{"formula": "InGaZnO4 with an amorphous structure", "case": "O atom (bonded to 1 In, 1 Ga and 1 Zn; to 1 In, 2 Ga and 1 Zn without the defect; 2.74 Å from the defect) at an O vacancy (charge +2; the missing O was bonded to 2 Ga and 1 Zn; nearest metals Zn at 1.9 Å, Ga at 2.1 Å, Ga at 2.7 Å, In at 3.6 Å and Ga at 3.8 Å)", "xc": "HSE06 on r2SCAN geometries", "remark": "such values missed their lab check; a learned potential made the glass; includes a lasting rearrangement of the glass", "¹⁷O quadrupolar coupling constant C_Q [MHz]": -3.48}